{"compound": "Pb1 S1", "space_group": "Fm-3m, no. 225", "system": "cleavage along the (110) plane", "method": "r²SCAN", "remark": "this method missed its lab check; may depend on the slab's thickness; leaves out plastic flow and lattice trapping", "minimum Griffith mode-I fracture toughness over crack-front directions [MPa m^0.5]": 0.224, "highest mode-I Griffith critical stress intensity KG among all crack-front directions [MPa m^0.5]": 0.246}